Calculated properties

formula, symmetry, theory, cell volume per atom [Å3/atom]
CoRh₂, P3̄m1, r2SCAN, 13.0
C₉H₈CuN₄O₃, P1̄, r2SCAN+rVV10, 10.4
LaGa₃, C2/m, r2SCAN, 21.5
Rb2CdNp3O12, C2/c, r2SCAN, 18.5